First-principles data

| compound | space group | system | method | remark | EA [eV] |
|---|---|---|---|---|---|
| Pd2TeSe2S | P21 | (100) surface, 6.1 Å film | r2SCAN meta-GGA | - | 4.30 |
| Pt3NiO8 | - | neutral Ni-on-Pt antisite in a sheet, 36-atom cell | AM05 | - | 6.63 |
| CaBi<sub>2</sub>O<sub>4</sub> | Fdd2 | (110) slab, 8.2 Å thick | HSE06 hybrid DFT | - | 1.72 |
| CuSnBiTe<sub>3</sub> | P2<sub>1</sub>/m | (010) slab, 8.5 Å thick | r2SCAN meta-GGA | - | 3.93 |
| Rb<sub>2</sub>ZrCl<sub>4</sub>Br<sub>2</sub> | I4/m | (101) slab, 6.0 Å thick | GAM | - | 3.40 |
| CsRbPtC2 | P3m1 | (11-20) surface, 5.5 Å film | HLE17 | - | 0.79 |
| ZrSe<sub>2</sub>I<sub>2</sub> | C2/m | nanosheet, thickness of 4 layers | rVV10 | - | 4.74 |
| Ga2SeS | R3m | sheet, 3 layers | HSE06@PBE | doubtful | 4.08 |